{"compound": "Be segregated at the Σ5 (310)[001] symmetric tilt grain boundary in fcc Cu", "system": "Cu substitutional site, 3.3 Å off the boundary plane, 1 solute/0.81 nm²", "method": "r2SCAN", "remark": "this method missed its lab check", "E_seg relative to a substitutional site in bulk Cu (negative if bound) [eV]": 0.02}